DFT results

We ran scalar-relativistic r2SCAN on a single gas-phase pair of neutral Ne and Cr atoms (lowest-lying electronic state obtained) and found that its highest occupied orbital eigenvalue ε_H at 2.6 Å is -3.68 eV and its highest occupied orbital eigenvalue ε_H at 2.8 Å is -3.73 eV.

When an In atom (bonded to 5 O; to 6 O without the defect; 3.29 Å from the defect) at interstitial H (charge -1; as a hydroxyl; nearest metals Ga at 2.4 Å, Zn at 2.4 Å, Ga at 2.6 Å, In at 2.8 Å and Zn at 2.9 Å) in amorphous phase of In-Ga-Zn-O with 2:2:1 cation stoichiometry is calculated with LAK on r2SCAN geometries (remark: such values missed their lab check, which had only other elements; a learned potential made the glass; it may ionize in a larger cell; metals trap two of the electrons, and in HSE06 such forms are almost never as stable as charge +1), the indium-115 quadrupolar coupling C_Q is 270 MHz.

When polar orthorhombic (Pca21) HfO2 with Mg on 3.12% of the cation sites and compensating vacancies on 1.56% of the O sites ((001) film at -2% biaxial strain, one quasi-random Hf31MgO63 cell, uniform polarization reversal through the tetragonal structure) is calculated with r2SCAN+rVV10, the average displacement of the anions with respect to the cations is 0.567 angstrom and the anion effective charge Z_eff averaged over its displacement is -2.01 e.

We ran LDA on BiAlO3 (perovskite) (sp. gr. R3c, zero applied stress, pseudo-cubic basis with c ≥ b ≥ a) (remark: this method missed its lab check) and found that its lattice parameter along the a axis is 3.770 angstrom, its unit cell parameter b is 3.770 angstrom, its cell parameter along the c axis is 3.770 angstrom and its V_f.u. is 53.59 Å³.

When an O atom (bonded to 2 In and 2 Zn; 3.17 Å from the defect) at an O vacancy (charge 0; the missing O was bonded to 4 In; nearest metals In at 1.9 Å, In at 2.0 Å, In at 2.6 Å, In at 2.6 Å and In at 3.6 Å) in amorphous phase of In-Ga-Zn-O with 3:1:1 cation stoichiometry is calculated with HSE06 on r2SCAN geometries (remark: such values missed their lab check; a learned potential made the glass), the ¹⁷O NMR quadrupolar coupling parameter C_Q is -2.87 MHz.

We ran r2SCAN on an O atom (neighbours In at 2.04 Å (which has 3 O), In at 2.07 Å (5 O), In at 2.10 Å (6 O); 2.98 Å from the defect) at an O vacancy holding one H (charge 0; as H on metal; the missing O was bonded to 1 In and 2 Ga; nearest metals In at 1.6 Å, Ga at 2.0 Å, Ga at 2.7 Å, Ga at 3.5 Å and In at 3.7 Å) in amorphous In-Ga mixed oxide with a molar In-to-Ga ratio of 1:1 (remark: a learned potential made the glass; this form is never the stable one in HSE06) and found that its N_s↑ − N_s↓ in the atom's PAW sphere is 0.004 electrons and its p spin population ρ_p inside the atom's PAW sphere is 0.063 electrons.

We ran TASK on r2SCAN geometries on SiGe (F-43m) with N on 3.7% of the Si sites (8.7×10²⁰ cm⁻³) (ordered alloy, periodic array of neutral dopants, at the undoped r2SCAN lattice, no spin-orbit coupling) (remark: not checked against measurements) and found that its L-valley energy relative to the conduction band minimum in the undoped host is 0.541 eV and its shift of the L-point conduction band valley relative to E_C after doping is 0.177 eV.

We ran rev-vdW-DF2//r2SCAN+rVV10 on the reaction Cl* + H* → HCl(g) (recombinative desorption) at neighbouring atoms of two dimers in one row (Ge-Cl and Ge-H) on otherwise H-terminated Ge(001)-(2×1) with one Sn atom as the dimer partner of the first atom (2.56 nm² surface cell) (remark: not checked against measurements) and found that its ΔE_rxn (separated products) is 1.85 eV.

When the gas-phase dissociation AsEt2⁺ → AsEt⁺ + C2H5 is calculated with ωB97M-V//ωB97X-D3(BJ) (remark: not checked against measurements), the energy of dissociation at 0 K is 3.41 eV.

We ran r2SCAN on a Ga atom (neighbours O at 1.94, 1.94, 2.00 and 2.09 Å; nearest metal Zn at 2.90 Å; 1.97 Å from the defect) with the most spin in its sphere at an O vacancy holding two H (charge +1; as H2; the missing O was bonded to 1 In, 1 Ga and 1 Zn; nearest metals Ga at 2.0 Å, Zn at 2.0 Å, In at 2.9 Å, Ga at 3.1 Å and Ga at 3.2 Å) in amorphous phase of In-Ga-Zn-O with 1:2:1 cation stoichiometry (remark: a learned potential made the glass; this form is never the stable one in HSE06) and found that its N_s↑ − N_s↓ in the atom's PAW sphere is 0.106 electrons, its p spin population ρ_p inside the atom's PAW sphere is 0.108 electrons and its d component of the site-projected spin magnetisation (PAW sphere) is 0.007 electrons.

We ran BEEF-vdW on rescaled rev-vdW-DF2 geometries on inward diffusion of H at the Co/Si-terminated CoSi(100) surface (the most weakly bound atom of an adsorbed layer of 10.3 H atoms/nm² (8 per cell), with the others left on the surface, from its most stable site on the surface to that up to 2.15 Å deep) (remark: not checked against measurements; metastable, as a structure with two adatoms bonded lies lower) and found that its overall energy barrier without zero-point correction is 0.95 eV.

We ran r2SCAN on interstitial H in the near-interface region of the Al2O3/GaN(0001) system (4.6 Å into the amorphous Al2O3 from interface 2, the N face, (000-1), of GaN against Al2O3, bonded to 1 O at charge +1, bonded to 1 Al at charge -1, Fermi level at the VBM of GaN, against H2 molecules) (remark: one site in one model; not checked against measurements) and found that its defect formation energy in charge state 0 is 2.33 eV and its defect formation energy in charge state -1 is 2.94 eV.

When the bcc-W(110)/RuAl(110) (CsCl structure) heterointerface (layers listed bottom to top, 11:6 commensurate supercell, up to 0.9% strain, close-packed directions misaligned by 9° between successive crystals) is calculated with RPBE (remark: the same calculation in r2SCAN missed its lab check; an idealized interface), the work of adhesion between the lower W and the upper RuAl is 4.14 J m-2.

We ran RPBE + transition-state theory with a kT/h prefactor on a regular Si-O bond near the interface of SiO2 on Si(001) (0.7 Å into the amorphous SiO2 from interface 1, total charge 0, reaction: among the atoms of Si-O + H2O, a step that breaks O-H and forms Si-O and O-H) (remark: one path at one site in one model; a more direct path may be much lower; the reactants have a lower arrangement; not checked against measurements) and found that its base-10 logarithm of the zero-point-corrected forward rate in s⁻¹ at 125 °C is 2.3 and its base-10 logarithm of the zero-point-corrected forward rate in s⁻¹ at 400 °C is 6.9.

We ran r2SCAN + transition-state theory with r2SCAN vibrations on Ta-Si divacancy in TaSi2 in P6222 (remark: this method missed its lab check on diffusion in compounds; a lower path may exist) and found that its base-10 logarithm of the c-axis defect diffusivity in cm²/s at 300 °C is -28.3.

We ran transition-state theory on rev-vdW-DF2//r2SCAN+rVV10 on Mo(C6H6)2 adsorbed on a full inhibitor layer of aniline (bound by aniline → C6H6N* + ½ H2; 2.0 per nm²) on bare W(110) slab (1.48 nm² supercell) (remark: not checked against measurements; a structure isn't fully relaxed; with estimated vibrations) and found that its Arrhenius E_a for molecular desorption at 250 °C is 0.67 eV, its log10 of the molecular desorption rate constant in s⁻¹ at 150 °C is 8.4, its log10 of the molecular desorption rate constant in s⁻¹ at 250 °C is 10.0 and its log10 of the molecular desorption rate constant in s⁻¹ at 350 °C is 11.0.